We ran PBEsol on the (100) Li₂PbGeS₄ surface (I4̄2m) (6.5 Å thin film) and found that its ionization potential is 6.37 eV.
When the (001) rutile-type ZrO₂ surface (P4₂/mnm) (4.8 Å thin film) is calculated with HSE06@PBE, the ionization potential is 5.90 eV.
When the (110) chalcopyrite AgGaS₂ surface (18.0 Å thin film) is calculated with r2SCAN, the ionization potential is 6.17 eV.
When an atomically thin sheet of Mg₂CaCl₆ is calculated with PBE, the ionization potential is 8.41 eV.
When an atomically thin sheet of tetragonal BiOI (1-layer-thick film) is calculated with r2SCAN+D3(BJ), the ionization potential is 6.57 eV.
We ran HSE06 on the (110) surface of rock-salt NaBr (Fm-3m) (8.4 Å film) and found that its ionization potential is 6.90 eV.
We ran r2SCAN on an atomically thin sheet of BiSbSeTe₂ (remark: doubtful) and found that its ionization potential is 5.77 eV.
We ran PBE+D3(BJ) on a (001) film of SnO2 (about 8 Å thick) and found that its ionization potential is 6.43 eV.
When the (100) Ga₂AlBi₃ surface (I4̄m2) (4.5 Å thin film) is calculated with PBEsol, the ionization potential is 4.53 eV.
When the (112̄0) ScYAlN₃ surface (P3m1) (7.9 Å thin film) is calculated with PBEsol, the ionization potential is 3.17 eV.
When the (100) BiYO₂Te surface (I4mm) (7.8 Å thin film) is calculated with LDA, the ionization potential is 4.15 eV.
We ran revTPSS on the (010) surface of Al3As2Sb (Imm2) (18.6 Å film) and found that its ionization potential is 4.90 eV.